Calculated properties

| Compound | Space group | System | Theory | Result |
|---|---|---|---|---|
| nickel disilicide | Fm-3m | antimony diffusion by exchange with a vacancy, on Si's site, paired with a vacancy of Si | r2SCAN meta-GGA | Bader charge of Sb (at the transition state) 0.33 e; magnetic moment of Sb (at the transition state) 0 μB; relaxation volume (at the transition state) 6.0 Å³; shortest Sb-Ni distance (at the transition state) 2.42 Å; shortest Sb-Si distance (at the transition state) 2.80 Å |
| ZrB2 | P6/mmm | Sb migration by the vacancy mechanism, on Zr's site, paired with a vacancy of Zr | r2SCAN meta-GGA | Bader charge of Sb (at the transition state) 0.47 e; magnetic moment of Sb (at the transition state) 0 μB; relaxation volume (at the transition state) 6.5 Å³; shortest Sb-B distance (at the transition state) 2.39 Å; shortest Sb-Zr distance (at the transition state) 2.66 Å |